Simulation summary

[r²SCAN+rVV10] zirconium adatom on a free-standing trigonal-prismatic (2H) MoSe₂ monolayer (remark: the same atoms are lower as another defect; such values missed their lab check): E(+1/0) - E_VBM = 0.92 eV, donor ionization energy (+1/0) = 0.65 eV, defect level ε(+1/0) with respect to the vacuum level = -4.66 eV, acceptor ionization energy (0/-1) = 1.77 eV, E_CBM - E(0/-1) = -0.19 eV, defect level ε(0/-1) with respect to the vacuum level = -3.81 eV
[HSE] diamond cubic Si in Fd-3m, S on Si's site next to S on Si's site, net spin 0 μB at charge +2 and 1 μB at charge +1: E(+2/+1) - E_VBM = 0.79 eV, E_CBM - E(+2/+1) = 0.35 eV
[HSE] zinc blende cadmium telluride, Fᵢ center (remark: a lower state may be missing; spin-orbit coupling matters here, and is left out; this method missed its lab check): E(+1/-1) - E_VBM = 0.25 eV, E_CBM - E(+1/-1) = 1.33 eV
[rev-vdW-DF2] intralayer interstitial H in free-standing monolayer MoTe₂ (2H phase) (remark: its spin or shape changed in this method; such values missed their lab check): acceptor ionization energy (0/-1) = 1.26 eV, E_CBM - E(0/-1) = -0.15 eV, defect level ε(0/-1) with respect to the vacuum level = -3.82 eV
[G₀W₀@r²SCAN + r²SCAN relaxation energies] wurtzite beryllium oxide, Taᵢ center (remark: a lower state may be missing; not converged with the cell's size; spin-orbit coupling matters here, and is left out; less sure for a partly filled d or f shell; the host's gap may be too narrow; not checked against measurements): E(-1/-2) - E_VBM = 8.78 eV
[r²SCAN+rVV10] P_S in free-standing monolayer 2H-MoS₂ under 2% biaxial compressive strain (remark: such values missed their lab check): acceptor ionization energy (0/-1) = 0.50 eV, E_CBM - E(0/-1) = 1.52 eV, defect level ε(0/-1) with respect to the vacuum level = -5.60 eV
[HSE] beta-silicon nitride, v(N)–Hᵢ pair, 3-fold Si-coordinated N site, mean distance 1.74 Å, total magnetic moment 0 μB for q = -2 and 1 μB for q = -3: E(-2/-3) - E_VBM = 5.65 eV, E_CBM - E(-2/-3) = 0.11 eV
[DD-RSH-CAM] indium aluminum phosphide (InAlP₂) in P4̄m2, K(In) center: E(+1/0) - E_VBM = 0.52 eV, donor ionization energy (+1/0) = 1.85 eV, acceptor ionization energy (0/-1) = 0.90 eV, E_CBM - E(0/-1) = 1.47 eV, E(-1/-2) - E_VBM = 1.30 eV, E_CBM - E(-1/-2) = 1.08 eV
[G₀W₀@r²SCAN + r²SCAN relaxation energies] α-Ga2O3 in R-3c, S on O's site (remark: an unsure finite-size correction; the host's gap may be too narrow; not converged with the cell's size; not checked against measurements): E(+5/+4) - E_VBM = 1.48 eV, E(+4/0) - E_VBM = 1.95 eV
[DD-RSH-CAM] zinc blende boron phosphide, Bi(B) center (remark: spin-orbit coupling matters here, and is left out): E(+2/+1) - E_VBM = 0.79 eV, E_CBM - E(+2/+1) = 1.16 eV, E(+1/0) - E_VBM = 1.28 eV, donor ionization energy (+1/0) = 0.67 eV
[r²SCAN with HSE06 band edges] HfZrO4 in P-1, Be on Zr's site, an ordered alloy (remark: the host's gap may be too narrow; the carriers probably lie mostly on the host's atoms): E(+2/+1) - E_VBM = 0.73 eV, E_CBM - E(+2/+1) = 4.65 eV
[HSE] monoclinic HfO2 in P21/c, Sc on Hf's site next to a vacancy of O, on the O site with 3 Hf neighbours at a mean 2.08 Å, net spin 1 μB at charge 0 and 0 μB at charge -1, in a metastable form at charge -1: acceptor ionization energy (0/-1) = 4.60 eV, E_CBM - E(0/-1) = 1.12 eV